Computed values

MgMnHfSe4 in Imma, at 300 K / DFT (r2SCAN) / lattice contribution to the thermal conductivity along a within one grain of size 100 nm: 1.2 W/m·K / single-grain lattice thermal conductivity κ$_l$ (b axis, 100 nm grain): 1.8 W/m·K / intragrain lattice thermal conductivity along c for a grain size of 100 nm: 1.1 W/m·K
La$_3$GaO$_6$ in Cmc2$_1$, at 600 kelvin / DFT (r2SCAN) / lattice contribution to the thermal conductivity along a within one grain of size 100 nm: 1.4 W/m·K / single-grain lattice thermal conductivity κ$_l$ (b axis, 100 nm grain): 1.3 W/m·K / intragrain lattice thermal conductivity along c for a grain size of 100 nm: 1.8 W/m·K
SrTiTeO$_6$ in P312, at 600 kelvin / DFT (r2SCAN) / lattice contribution to the thermal conductivity along a within one grain of size 100 nm: 2.9 W/m·K / single-grain lattice thermal conductivity κ$_l$ (b axis, 100 nm grain): 2.9 W/m·K / intragrain lattice thermal conductivity along c for a grain size of 100 nm: 1.6 W/m·K
YCrOTe$_2$ in C2/m, at 300 kelvin / DFT (r2SCAN) (remark: metallic, and in good metals electrons carry most of the heat; the lattice part leaves out scattering by electrons, so may be too high) / lattice contribution to the thermal conductivity along a within one grain of size 100 nm: 2.1 W/m·K / single-grain lattice thermal conductivity κ$_l$ (b axis, 100 nm grain): 4.0 W/m·K / intragrain lattice thermal conductivity along c for a grain size of 100 nm: 1.4 W/m·K
K2Pd2USe4 in C2/m, at 300 K / r2SCAN+rVV10 (remark: metallic, and in good metals electrons carry most of the heat; the lattice part leaves out scattering by electrons, so may be too high) / lattice contribution to the thermal conductivity along a within one grain of size 100 nm: 0.91 W/m·K / single-grain lattice thermal conductivity κ$_l$ (b axis, 100 nm grain): 1.3 W/m·K / intragrain lattice thermal conductivity along c for a grain size of 100 nm: 0.59 W/m·K
CuSeO$_4$ in C2/c, at 600 kelvin / DFT (r2SCAN) / lattice contribution to the thermal conductivity along a within one grain of size 100 nm: 3.2 W/m·K / single-grain lattice thermal conductivity κ$_l$ (b axis, 100 nm grain): 1.1 W/m·K / intragrain lattice thermal conductivity along c for a grain size of 100 nm: 2.5 W/m·K
Ba$_3$CaSn$_2$ in Ibam, at 600 kelvin / DFT (r2SCAN) / lattice contribution to the thermal conductivity along a within one grain of size 100 nm: 0.37 W/m·K / single-grain lattice thermal conductivity κ$_l$ (b axis, 100 nm grain): 0.42 W/m·K / intragrain lattice thermal conductivity along c for a grain size of 100 nm: 0.52 W/m·K
Sn$_2$WO$_5$ in P2$_1$/c, at 300 kelvin / r2SCAN+rVV10 / lattice contribution to the thermal conductivity along a within one grain of size 100 nm: 1.1 W/m·K / single-grain lattice thermal conductivity κ$_l$ (b axis, 100 nm grain): 0.48 W/m·K / intragrain lattice thermal conductivity along c for a grain size of 100 nm: 1.4 W/m·K
Ba$_3$B$_6$O$_{11}$(OH)$_2$ in Pc, at 300 kelvin / DFT (r2SCAN) / lattice contribution to the thermal conductivity along a within one grain of size 100 nm: 2.1 W/m·K / single-grain lattice thermal conductivity κ$_l$ (b axis, 100 nm grain): 0.82 W/m·K / intragrain lattice thermal conductivity along c for a grain size of 100 nm: 0.71 W/m·K
NaNd3GeS7 in P63, at 600 K / DFT (r2SCAN) / lattice contribution to the thermal conductivity along a within one grain of size 100 nm: 0.85 W/m·K / single-grain lattice thermal conductivity κ$_l$ (b axis, 100 nm grain): 0.85 W/m·K / intragrain lattice thermal conductivity along c for a grain size of 100 nm: 1.2 W/m·K
CdCo2F6 in P-31m, at 300 K / r2SCAN+U / lattice contribution to the thermal conductivity along a within one grain of size 100 nm: 3.9 W/m·K / single-grain lattice thermal conductivity κ$_l$ (b axis, 100 nm grain): 3.9 W/m·K / intragrain lattice thermal conductivity along c for a grain size of 100 nm: 3.4 W/m·K
MnZrSnO$_6$ in P4$_2$nm, at 600 kelvin / r2SCAN+U / lattice contribution to the thermal conductivity along a within one grain of size 100 nm: 5.5 W/m·K / single-grain lattice thermal conductivity κ$_l$ (b axis, 100 nm grain): 5.5 W/m·K / intragrain lattice thermal conductivity along c for a grain size of 100 nm: 5.0 W/m·K
BaTiGe$_2$O$_7$ in C2, at 600 kelvin / DFT (r2SCAN) / lattice contribution to the thermal conductivity along a within one grain of size 100 nm: 1.9 W/m·K / single-grain lattice thermal conductivity κ$_l$ (b axis, 100 nm grain): 1.4 W/m·K / intragrain lattice thermal conductivity along c for a grain size of 100 nm: 2.1 W/m·K
BaB$_2$Se$_6$ in Cmce, at 300 kelvin / DFT (r2SCAN) / lattice contribution to the thermal conductivity along a within one grain of size 100 nm: 0.59 W/m·K / single-grain lattice thermal conductivity κ$_l$ (b axis, 100 nm grain): 0.62 W/m·K / intragrain lattice thermal conductivity along c for a grain size of 100 nm: 0.14 W/m·K
Li2RuF6 in P42/mnm, at 300 K / DFT (r2SCAN) / lattice contribution to the thermal conductivity along a within one grain of size 100 nm: 2.8 W/m·K / single-grain lattice thermal conductivity κ$_l$ (b axis, 100 nm grain): 2.8 W/m·K / intragrain lattice thermal conductivity along c for a grain size of 100 nm: 2.2 W/m·K
AgMgZnF6 in C2/c, at 300 K / DFT (r2SCAN) / lattice contribution to the thermal conductivity along a within one grain of size 100 nm: 3.3 W/m·K / single-grain lattice thermal conductivity κ$_l$ (b axis, 100 nm grain): 2.5 W/m·K / intragrain lattice thermal conductivity along c for a grain size of 100 nm: 2.1 W/m·K
AuRhS2 in R-3m, at 600 K / DFT (r2SCAN) / lattice contribution to the thermal conductivity along a within one grain of size 100 nm: 8.1 W/m·K / single-grain lattice thermal conductivity κ$_l$ (b axis, 100 nm grain): 8.1 W/m·K / intragrain lattice thermal conductivity along c for a grain size of 100 nm: 6.4 W/m·K
VBSe$_3$ in R-3, at 600 kelvin / r2SCAN+rVV10 (remark: metallic, and in good metals electrons carry most of the heat; the lattice part leaves out scattering by electrons, so may be too high) / lattice contribution to the thermal conductivity along a within one grain of size 100 nm: 3.5 W/m·K / single-grain lattice thermal conductivity κ$_l$ (b axis, 100 nm grain): 3.5 W/m·K / intragrain lattice thermal conductivity along c for a grain size of 100 nm: 0.64 W/m·K
CmTeCl in P4/nmm, at 300 kelvin / r2SCAN+rVV10 / lattice contribution to the thermal conductivity along a within one grain of size 100 nm: 3.2 W/m·K / single-grain lattice thermal conductivity κ$_l$ (b axis, 100 nm grain): 3.2 W/m·K / intragrain lattice thermal conductivity along c for a grain size of 100 nm: 1.7 W/m·K
Nb$_2$Te$_3$ in C2/m, at 600 kelvin / r2SCAN+rVV10 (remark: metallic, and in good metals electrons carry most of the heat; the lattice part leaves out scattering by electrons, so may be too high) / lattice contribution to the thermal conductivity along a within one grain of size 100 nm: 0.80 W/m·K / single-grain lattice thermal conductivity κ$_l$ (b axis, 100 nm grain): 1.4 W/m·K / intragrain lattice thermal conductivity along c for a grain size of 100 nm: 1.2 W/m·K
Y$_6$NiSi$_2$S$_{14}$ in P3, at 600 kelvin / DFT (r2SCAN) / lattice contribution to the thermal conductivity along a within one grain of size 100 nm: 0.87 W/m·K / single-grain lattice thermal conductivity κ$_l$ (b axis, 100 nm grain): 0.87 W/m·K / intragrain lattice thermal conductivity along c for a grain size of 100 nm: 0.94 W/m·K
ZnAlON in Pca21, at 300 K / DFT (r2SCAN) / lattice contribution to the thermal conductivity along a within one grain of size 100 nm: 8.9 W/m·K / single-grain lattice thermal conductivity κ$_l$ (b axis, 100 nm grain): 8.0 W/m·K / intragrain lattice thermal conductivity along c for a grain size of 100 nm: 12 W/m·K
BaMnP$_2$O$_7$ in P2$_1$/c, at 600 kelvin / r2SCAN+U / lattice contribution to the thermal conductivity along a within one grain of size 100 nm: 0.92 W/m·K / single-grain lattice thermal conductivity κ$_l$ (b axis, 100 nm grain): 1.1 W/m·K / intragrain lattice thermal conductivity along c for a grain size of 100 nm: 0.73 W/m·K
RbIn$_3$S$_5$ in P2/m, at 300 kelvin / r2SCAN+rVV10 / lattice contribution to the thermal conductivity along a within one grain of size 100 nm: 0.45 W/m·K / single-grain lattice thermal conductivity κ$_l$ (b axis, 100 nm grain): 1.5 W/m·K / intragrain lattice thermal conductivity along c for a grain size of 100 nm: 0.43 W/m·K
Sr$_2$Cu(PO$_4$)$_2$ in C2/m, at 300 kelvin / DFT (r2SCAN) / lattice contribution to the thermal conductivity along a within one grain of size 100 nm: 2.3 W/m·K / single-grain lattice thermal conductivity κ$_l$ (b axis, 100 nm grain): 2.9 W/m·K / intragrain lattice thermal conductivity along c for a grain size of 100 nm: 2.0 W/m·K
ZnS in P3m1, at 600 kelvin / DFT (r2SCAN) / lattice contribution to the thermal conductivity along a within one grain of size 100 nm: 6.1 W/m·K / single-grain lattice thermal conductivity κ$_l$ (b axis, 100 nm grain): 6.1 W/m·K / intragrain lattice thermal conductivity along c for a grain size of 100 nm: 4.8 W/m·K
t-LiFeO$_2$ in Pna2$_1$, at 600 kelvin / r2SCAN+U / lattice contribution to the thermal conductivity along a within one grain of size 100 nm: 5.5 W/m·K / single-grain lattice thermal conductivity κ$_l$ (b axis, 100 nm grain): 5.3 W/m·K / intragrain lattice thermal conductivity along c for a grain size of 100 nm: 6.3 W/m·K
YZnPO in R-3m, at 300 kelvin / DFT (r2SCAN) / lattice contribution to the thermal conductivity along a within one grain of size 100 nm: 5.7 W/m·K / single-grain lattice thermal conductivity κ$_l$ (b axis, 100 nm grain): 5.7 W/m·K / intragrain lattice thermal conductivity along c for a grain size of 100 nm: 3.1 W/m·K
Fr2Ag2ZrSe4 in C222, at 300 K / r2SCAN+rVV10 / lattice contribution to the thermal conductivity along a within one grain of size 100 nm: 0.62 W/m·K / single-grain lattice thermal conductivity κ$_l$ (b axis, 100 nm grain): 0.41 W/m·K / intragrain lattice thermal conductivity along c for a grain size of 100 nm: 0.66 W/m·K
BiSbTe$_3$ in P2$_1$/m, at 300 kelvin / r2SCAN+rVV10 / lattice contribution to the thermal conductivity along a within one grain of size 100 nm: 0.44 W/m·K / single-grain lattice thermal conductivity κ$_l$ (b axis, 100 nm grain): 0.84 W/m·K / intragrain lattice thermal conductivity along c for a grain size of 100 nm: 0.46 W/m·K
MnGaIrO$_6$ in C2/c, at 300 kelvin / r2SCAN+U / lattice contribution to the thermal conductivity along a within one grain of size 100 nm: 6.2 W/m·K / single-grain lattice thermal conductivity κ$_l$ (b axis, 100 nm grain): 6.7 W/m·K / intragrain lattice thermal conductivity along c for a grain size of 100 nm: 4.8 W/m·K
Sr$_2$Cu$_2$O$_5$ in Pbam, at 300 kelvin / DFT (r2SCAN) / lattice contribution to the thermal conductivity along a within one grain of size 100 nm: 2.3 W/m·K / single-grain lattice thermal conductivity κ$_l$ (b axis, 100 nm grain): 2.1 W/m·K / intragrain lattice thermal conductivity along c for a grain size of 100 nm: 3.0 W/m·K